DFT results

| Crystal | System | Method | Remark | Shortest bond length Hf-O [Å] | Longest bond length Hf-O [Å] | Bond length Hf-F (to the adsorbate) [Å] |
|---|---|---|---|---|---|---|
| clean (1̄11)-oriented monoclinic HfO₂ surface | surface Hf atom (bonded to 6 O, and to F of the adsorbate; 0.9 Å below the adsorbate-free surface's top heavy atom; one of 3 alike) beside reacted F2 (split into 2 × F (on Hf)), θ = 0.76 nm⁻² | r²SCAN+rVV10 | other products may be lower | 1.98 | 2.25 | 2.69 |